DFT results

crystal  system  method  remark  shortest Al–O bond [Å]  longest Al-O bond distance [Å]  distance from surface Al to the bonded Cl atom of the adsorbate [Å]
bare alpha-Al2O3 (0001)  surface Al atom (bonded to 3 O, and to Cl of the adsorbate; 0.5 Å above the adsorbate-free surface's top heavy atom) beside reacted Cl2 (split into Cl (on O) and Cl (on Al)), coverage 0.73 × 10¹⁴ cm⁻²  r2SCAN+rVV10  other products may be lower  1.76  1.77  2.13